RhIrSrO6 (space group P-31m) by MACE-MPA-0 (machine-learned potential) -> bulk modulus 76 GPa
Zr2MnIr2RhAl2 (space group P-4m2) by MACE-MPA-0 (machine-learned potential) -> Hill shear modulus 47.57 GPa, E_VRH 130.6 GPa, elastic stiffness constant C11 262.8 GPa, elastic stiffness constant C12 95.67 GPa, elastic stiffness constant C13 163.5 GPa, elastic stiffness constant C33 175.6 GPa